We ran r2SCAN with independent particles and HSE06's gap on wurtzite-derived Mg<sub>2</sub>SbN<sub>3</sub> (gap: HSE06, wavelength: 775, thickness: 500) and found that its spread in the absorption edge across light polarizations is 0.32 eV, its absorption coefficient at 775 nm is 0.00 per μm, its theoretical maximum solar cell efficiency for a film 500 nm thick is 6.6 %, its ion-clamped dielectric constant within the independent-particle approximation (IPA) is 4.74 and its Abbe number is 13.0.

We ran r2SCAN with independent particles and HSE06's gap on Br9 Rb2 Ta3 [C2/m] and found that its spread in the absorption edge across light polarizations is 0.02 eV, its ion-clamped dielectric constant within the independent-particle approximation (IPA) is 5.04, its theoretical maximum solar cell efficiency for a film 500 nm thick is 12.3 % and its absorption coefficient at 589 nm is 41.84 per μm.

We ran r2SCAN with independent particles and HSE06's gap on Bi4 O7 [P-1] and found that its spread in the absorption edge across light polarizations is 0.23 eV, its ion-clamped dielectric constant within the independent-particle approximation (IPA) is 5.53, its theoretical maximum solar cell efficiency for a film 500 nm thick is 9.2 % and its absorption coefficient at 589 nm is 0.00 per μm.

We ran r2SCAN+U with independent particles and r2SCAN+U's gap on Ca1 Mn1 Na1 O4 [Cmcm] and found that its spread in the absorption edge across light polarizations is 0.03 eV, its ion-clamped dielectric constant within the independent-particle approximation (IPA) is 4.14, its absorption coefficient at 589 nm is 0.00 per μm and its theoretical maximum solar cell efficiency for a film 50 nm thick is 6.9 %.